Computed values

Calculations on the fcc Rh(111) / CsCl-type RuSi(110) junction (listed from the bottom up, matched at 15:8 surface cells, strained by up to 1.1%, close-packed rows parallel) with r2SCAN (remark: an idealized interface) yield a net charge per unit area of the bottom Rh from Bader analysis of -2.9 e/nm² and a net Bader charge per area of the upper RuSi of 2.9 e/nm². With transition-state theory on rev-vdW-DF2//r²SCAN+rVV10, we obtain for the reaction MoO2Cl2 → MoO2Cl* + Cl* at a full inhibitor layer of butanethiol (bound by BuSH + OH* → C4H9S* + H2O; 5.2 per nm²) on amorphous InGaZnO4 with 6.9 OH per nm² (1.16 nm² cell, gas at 10 Pa) (remark: not checked against measurements; an unconfirmed saddle; one patch of a glass that a learned potential made; the slab has a lower form; with estimated vibrations) a log10(k/s⁻¹) from the adsorbed state at 400 °C of 6.3. Calculations on a Cl atom (in Cl4Mo; bonded to Mo; one of 2 alike) of the adsorbed product of the step MoCl5 → MoCl4* + Cl* on clean (0001) face of Al<sub>2</sub>O<sub>3</sub> in the alpha phase (areal coverage of 0.73 per square nanometer) with r²SCAN+rVV10 (remark: the product may have lower forms) yield a Cl–Mo bond length of 2.33 angstrom and a vertical offset Δz from the highest non-H atom of the pre-adsorption surface of 2.5 angstrom. With RPBE//rev-vdW-DF2, we obtain for the dissociation of adsorbed CH<sub>3</sub>N(CH)CH<sub>3</sub> into adsorbed CH<sub>3</sub>N(C)CH<sub>3</sub> and H on Ru(0001) a forward activation barrier from the adsorbed reactant of 0.05 eV.